Calculated properties

Q: What does r²SCAN+rVV10 give for the etch step (*O)2SiF2 + H2O(g) + H2O(g) → (*O)SiF2(OH) + *OH + H2O(g) (H2O breaking the Si-O back bond, with a second H2O as the proton's relay; once the site has reacted with 1 HF) on single-silanol-terminated (101) surface of α-cristobalite SiO2 with a hydroxyl density of 4.9 nm⁻² (1.63 nm² slab model)?
A: The interatomic distance between the newly bonded Si and O atoms in the product is 1.60 Å and the interatomic distance between the newly bonded O and H atoms in the product is 0.96 Å.

Q: What does r²SCAN give for an In atom (with a share of the trapped electrons; neighbours O at 2.10, 2.16, 2.25 and 2.26 Å; nearest metal Ga at 2.63 Å; 1.86 Å from the defect) at an O vacancy (charge 0; the missing O was bonded to 2 In and 1 Ga; nearest metals Ga at 1.7 Å, In at 1.9 Å, In at 2.7 Å, In at 3.5 Å and In at 3.6 Å) in amorphous InGaZnO4 (remark: not checked against measurements; a learned potential made the glass; with the core hole its sign may differ)?
A: The initial-state contribution to the In 1s binding energy shift from the average over In atoms in the defect-free film is -0.09 eV and the ΔE_B(In 1s, initial state) with respect to the same site in the defect-free cell is 0.14 eV.

Q: What does r²SCAN+rVV10 give for an unsupported 6-cation-layer HfO2 (010) slab cleaved from the antipolar Pbca phase (bare slab, lateral cell dimensions optimized, areas based on the original cut, indices in the 10.0 × 5.2 × 5.0 Å basis) (remark: not checked against measurements)?
A: The mean cation–O bond length for 2-coordinate O at the surface is 1.96 Å, the average Bader charge of 2-fold coordinated surface O is -1.21 e, the mean cation–O bond length for 3-coordinate O at the surface is 2.09 Å, the average Bader charge of 3-fold coordinated surface O is -1.32 e, the mean cation–O bond length for 4-coordinate O at the surface is 2.26 Å and the average Bader charge of 4-fold coordinated surface O is -1.38 e.

Task: estimate the r²SCAN+rVV10 result for the reaction Ru(EtCp)2 → C14H17Ru* + H* (by C-H scission; Ru(EtCp)2 = bis(ethylcyclopentadienyl)ruthenium) at a full inhibitor layer of diethyl disulfide (bound by Et2S2 → 2 C2H5S*; 2.5 per nm²) on bare Ru(0001) (1.57 nm² cell) (remark: an unconfirmed saddle; the inhibitors move aside, over an unknown barrier).
Answer: Bader partial charge on the reacting Ru atom in the transition-state structure 0.12 e, Bader partial charge on the reacting C atom in the transition-state structure -0.16 e and Bader partial charge on the reacting H atom in the transition-state structure -0.05 e

Task: estimate the LDA result for Mo:ZrO2, monoclinic P21/c, with Mo on 6.25% and compensating vacancies on 3.12% of the cation sites (fully relaxed, single Zr29Mo2O64 SQS) (remark: not checked against measurements).
Answer: shortest pseudocubic lattice parameter 5.073 Å, intermediate pseudocubic lattice parameter 5.173 Å and long-axis lattice parameter of the pseudocubic cell 5.205 Å

Task: estimate the r²SCAN+rVV10 result for the reaction N2H4(g) → N2H3* + H* (dissociative adsorption; N2H3 goes to the Ga adatom and H to the N rest atom) at an adatom and the nearest rest atom (bare Ga and bare N) on 2×2 Ga adatom structure of clean GaN(000-1) (lateral cell area of 1.05 nm²) (remark: this method missed its lab check on barriers).
Answer: forward reaction barrier from the adsorbed state 0.41 eV, TS energy vs. separated reactants -1.47 eV and reverse barrier 1.40 eV

Task: estimate the r²SCAN result for Zr on Si's site in diamond cubic Si (Fd-3m).
Answer: minimum Zr–Si interatomic distance in charge state +2 2.60 Å, Zr off-site displacement, q = +2 0.95 Å, minimum Zr–Si interatomic distance in charge state +1 2.57 Å, Zr off-site displacement, q = +1 0.89 Å, minimum Zr–Si interatomic distance in charge state 0 2.52 Å and Zr off-site displacement, q = 0 0.95 Å

Q: What does r²SCAN give for Pd-doped Σ5 (210)[001] symmetric tilt grain boundary of bcc Mo (solute in place of a boundary-plane Mo atom, 1 per 0.89 nm²) (remark: this method missed its lab check)?
A: The segregation energy relative to a substitutional site in bulk Mo (negative = favorable segregation) is -1.00 eV.

Task: estimate the HSE06 result for the C–H complex (C_O–H_i) in corundum (Al2O3) (charge 0, spin 1/2, about C1 symmetry, nucleus: O with 4 Al at 1.86 to 1.99 Å, 2.81 Å from the atom with the most spin).
Answer: spin-up minus spin-down p occupation in the atom's PAW sphere 0.026 electrons

Q: What does LAK + Boltzmann transport with a constant mean free path give for CuSe2 (Pa-3) (r2SCAN structure) (remark: the same calculation in r2SCAN missed its lab check)?
A: The 1/(e·abs(mean R_H)) at 295 K is 2.99 ×10²² cm⁻³ and the 295 K Hall mobility per nm of MFP is 1.36 cm2/V·s.

Task: estimate the transition-state theory on HSE06-D3(BJ)//r²SCAN+rVV10 result for the reaction C4H7O2* + H* → C3H8 + CO2* at a full inhibitor layer of butanoic acid (bound by nPrCOOH + NH2* → C4H7O2* + NH3; 4.3 per nm²) on a-Si3N4 with an areal density of 4.3 per nm² for NH2 and 4.3 per nm² for NH (slab cell with a surface area of 1.16 nm²) (remark: r2SCAN+rVV10 missed its lab check on layers' densities and losses; its edge-sharing tetrahedra may be unusually reactive; one patch of a glass that a learned potential made; the loss may only thin the layer; the slab has a lower form).
Answer: log10(r_net / s⁻¹) per site at 150 °C, competing reactions neglected -30.1, log10(r_net / s⁻¹) per site at 250 °C, competing reactions neglected -21.8, log10(r_net / s⁻¹) per site at 350 °C, competing reactions neglected -16.2 and log10(r_net / s⁻¹) per site at 450 °C, competing reactions neglected -12.1